Calculated properties

Calculations on Zr₂ON₂ (P1) with r2SCAN meta-GGA yield a nearest neighbours (Zr–N) of 2.10 Å and a nearest neighbours (Zr–O) of 2.12 Å.

With r2SCAN meta-GGA, we obtain for ordered Hf₀.₇₅Ti₀.₂₅Si (Pm) a nearest neighbours (Si–Si) of 2.43 Å, a nearest neighbours (Ti–Si) of 2.63 Å and a nearest neighbours (Hf–Si) of 2.65 Å.